* Si: silicon with 3 Si added, structure d2a00b: PBEsol energy relative to the initial configuration -0.55 eV